DFT results

Crystal  Symmetry  Case  Theory  Remark  Result
ZrSb2  I4/mcm  -  PBEsol  doubtful  phonon contribution to the basal-plane electrical resistivity at room temperature 46.08 μΩ-cm; phonon resistivity ρ_ph parallel to c at room temperature 36.76 μΩ-cm; electron-phonon interaction constant lambda 0.090; mean free path l_e of conduction electrons at room temperature 22.26 nm
Y2GaTe  No. 166  on the lattice of La2GaTe  r2SCAN  -  phonon contribution to the basal-plane electrical resistivity at room temperature 63.54 μΩ-cm; phonon resistivity ρ_ph parallel to c at room temperature 364.1 μΩ-cm; electron-phonon interaction constant lambda 0.539; mean free path l_e of conduction electrons at room temperature 3.486 nm
Sc2AsTe  No. 166  -  r2SCAN  -  phonon contribution to the basal-plane electrical resistivity at room temperature 19.89 μΩ-cm; phonon resistivity ρ_ph parallel to c at room temperature 47.18 μΩ-cm; electron-phonon interaction constant lambda 0.258; mean free path l_e of conduction electrons at room temperature 7.664 nm
YZrSnC  P-3m1  -  r2SCAN  doubtful  phonon contribution to the basal-plane electrical resistivity at room temperature 31.70 μΩ-cm; electron-phonon interaction constant lambda 0.449; mean free path l_e of conduction electrons at room temperature 4.700 nm